Formula & Symmetry & Method & Result \\
\hline
monoclinic Ga$_{5}$O$_{6}$N & C2/m & G0W0 from r2SCAN, before the exciton & calculated band gap by G0W0, before the exciton 4.28 eV \\
LaSbTe & P4/nmm & DFT (LDA) & bulk modulus 65 GPa \\